trigonal CdSe₄Y₂ (#156) by DFT (PBEsol) -> hole mass (harmonic mean over directions) 1.562 m_e
monoclinic ordered Ga₀.₅Al₀.₅Sb (#8) by vdW-DF-cx -> hole mass (harmonic mean over directions) 0.097 m_e
trigonal Ge₂SbScTe₅ (#156) by DFT (LDA) -> hole mass (harmonic mean over directions) 0.135 m_e
huntite-type B₄O₁₂Sc₃Y by DFT (LDA) -> hole mass (harmonic mean over directions) 2.367 m_e